Calculated properties

DFT-HSE06 gives As_i in zircon-type hafnium(IV) silicate (remark: a lower state may be missing; a charge may not be stable; the carriers may be the host's own; the host's gap may be too narrow; this method missed its lab check) a transition level (3−/5−) above Ev of 7.21 eV and a transition level (3−/5−) below Ec of 0.03 eV.
r2SCAN+rVV10 gives the reaction O-H* + SiMe3(NMe2) → O-SiMe3* + HNMe2 (first ligand exchange) on hydroxylated anatase TiO2(001), with 4.7 terminal OH per nm² (1.28 nm² cell) (remark: this method missed its lab check on barriers; a barrierless path may exist; a higher saddle may lie on the way; a lower path may exist; the saddle covers only a later part of the step; the saddle covers only part of the step) an Eb,rev referenced to the adsorbed products of 0.93 eV.
optB86b-vdW on r2SCAN geometries predicts that Sn_Si in TiSi (titanium monosilicide) (#62) (remark: not checked against measurements) has a dissolution energy of Sn with elemental bulk Sn and Si as reference states of 1.91 eV.
LAK with a full core hole on r2SCAN geometries predicts that an O atom (of a hydroxyl; neighbours Ga at 1.91 Å (which has 4 O), Ga at 1.94 Å (5 O); H at 0.970 Å; 0.97 Å from the defect) at interstitial H (charge +1; as a hydroxyl; nearest metals Ga at 2.4 Å, Ga at 2.5 Å, Ga at 2.9 Å, Ga at 3.0 Å and Ga at 3.0 Å) in amorphous gallium zinc oxide with an atomic Ga:Zn ratio of 5:1 (1 eV broadening, energies calibrated against the measured ZnO peak) (remark: such values missed their lab check; a learned potential made the glass) has an oxygen K-edge XAS onset (0.25 Mb cross-section threshold) of 534.25 eV, a centroid energy of the O K-edge absorption spectrum between 528 and 548 eV of 539.83 eV, a photon energy of the 1st of 2 absorption maxima at the oxygen K edge of 536.2 eV and an O K-edge photoabsorption peak location (no. 2 of 2) of 544.1 eV.